Q: What does LAK on r2SCAN geometries give for the F-43m phase of GaP with O-for-P substitution at 6.25% of the P positions (doping level 1.5×10²¹ cm⁻³) (periodic array of neutral dopants, at the undoped r2SCAN lattice, no spin-orbit coupling) (remark: not checked against measurements)?
A: The shift of the valence band maximum on doping, referenced to the host atomic cores is -0.140 eV, the VBM spectral weight is 88 %, the VBM weight on O is 1.9 %, the doping-induced conduction band edge shift (aligned at the host cores) is 0.102 eV, the remaining spectral weight at the bottom of the conduction band is 86 % and the proportion of the CBM wavefunction residing on O is 0.2 %.

Q: What does LAK on r2SCAN geometries give for AlP (F-43m) with Te on 3.12% of the P sites (7.6×10²⁰ cm⁻³) (periodic array of neutral dopants, at the undoped r2SCAN lattice, no spin-orbit coupling) (remark: not checked against measurements)?
A: The shift of the valence band maximum on doping, referenced to the host atomic cores is -0.037 eV, the VBM spectral weight is 100 %, the VBM weight on Te is 3.8 %, the doping-induced conduction band edge shift (aligned at the host cores) is -0.059 eV, the remaining spectral weight at the bottom of the conduction band is 99 % and the proportion of the CBM wavefunction residing on Te is 2.6 %.